Within RPA+ on HSE06's orbitals, the nitrogen–vacancy pair moving on the oxygen sublattice in Al2O3 (θ-phase, charge state -1) (remark: At the highest saddle the closed shell isn't the lowest electronic state; The program warned of gap_may_close; this method missed its lab check) is found to have a [0 1 0] migration barrier of 4.85 eV.
Pd_i diffusion in SiO2 (P3221, no. 154) (α-quartz, charge state 0) was studied in HSE06 hybrid DFT, where its [0 0 1] migration barrier equals 0.09 eV.
Hf migration by the vacancy mechanism in hcp Hf (P63/mmc) (path: the easiest) was studied in r2SCAN on a learned potential's paths, where its migration barrier equals 1.08 eV.
Within RPA+ on HSE06's orbitals, Li migration by the interstitial mechanism in InP (zinc-blende, charge +1) is found to have an E_mig for diffusion in three dimensions of 0.62 eV.
Ru_i diffusion in BeO (P63mc, no. 186) (wurtzite, charge state +1, unpaired electrons: 1) was studied in r2SCAN meta-GGA, where its migration energy in the (0 0 1) plane equals 1.18 eV and its activation barrier for 3D migration (upper bound) equals 1.45 eV.
Ca_i diffusion in ordered Si0.5Ge0.5 (ordered zinc-blende, charge state +2) was studied in RPA+ on HSE06's orbitals, where its E_mig for diffusion in three dimensions equals 1.58 eV.
Within HSE06 hybrid DFT, Mn_i diffusion in ZnSe (F-43m, no. 216) (zinc-blende, charge state +2, unpaired electrons: 5) is found to have a barrier to long-range migration in three dimensions of 0.74 eV.
Within RPA+ on HSE06's orbitals, O_i diffusion in AlN (wurtzite, charge state -2) (remark: this method missed its lab check) is found to have a diffusion barrier in the (0 0 1) plane of 1.24 eV.
Zn migration by the vacancy mechanism in GaAs (zinc-blende, on Ga's site, paired with a vacancy of Ga, charge -4) was studied in r2SCAN meta-GGA (remark: The guest and the vacancy have formal charges of one sign, so they may repel, and be kept together only by the definition; this method missed its lab check), where its E_mig for diffusion in three dimensions equals 2.03 eV.
Bromine vacancy (V_Br) diffusion in KBr (rock-salt, charge state +1) was studied in CCSD(T) embedded in RPA+, where its migration barrier for the shortest hop (4.67 Å) equals 0.72 eV.
Ag migration by the interstitial mechanism in MgO (rock-salt, charge +1) was studied in r2SCAN meta-GGA (remark: this method missed its lab check), where its E_mig for diffusion in three dimensions equals 0.09 eV.
Gadolinium vacancy (V_Gd) diffusion in weberite-type Gd3NbO7 (C2221, no. 20) (ion charge: 3, path: the easiest) was studied in r2SCAN on a learned potential's paths, where its migration barrier equals 2.35 eV.